Simulation summary

1. Pd6GeSi2 (space group P3), Bi_Si (site 1 of 2), 1 in 6: r2SCAN density of states within about 0.4 eV of the Fermi level 0.202 states/eV per atom
2. intermetallic NaTh3 (space group Pm-3m): LDA (remark: doubtful) density of states within about 0.4 eV of the Fermi level 1.482 states/eV per atom
3. TaWS3Te (space group P3m1), neutral Te_W, 24-atom cell: r²SCAN+rVV10 density of states within about 0.4 eV of the Fermi level 0.450 states/eV per atom
4. Sr4Sn2BiSbP4 (space group Fmm2), Ca_Sr (next to 5 P and 1 Sn), 1 in 8: PBE+D3 density of states within about 0.4 eV of the Fermi level 0.304 states/eV per atom
5. Sn3Ge3Si4 (space group R3m): PBEsol density of states within about 0.4 eV of the Fermi level 0.078 states/eV per atom
6. hafnium ruthenium iridium oxide (HfRu2IrO8) (space group Immm): PBE density of states within about 0.4 eV of the Fermi level 0.606 states/eV per atom
7. TaSiC2 (space group P3m1), B_Si, 25% B: PBEsol density of states within about 0.4 eV of the Fermi level 0.371 states/eV per atom
8. CaCdSn4Cu2O8 (space group I4mm): LDA (remark: doubtful) density of states within about 0.4 eV of the Fermi level 0.237 states/eV per atom